Simulation summary

Within r²SCAN+rVV10, the reaction SiH4 → SiH3* + H* (dissociative adsorption) on Nb(110) surface, no adsorbates or surface termination groups (1.23 nm² simulation cell) (remark: not checked against measurements) is found to have a reaction energy with the separated reactants as the zero of energy, to the product of -2.78 eV and a reaction energy at the most stable site found, from separated reactants to product of -3.01 eV.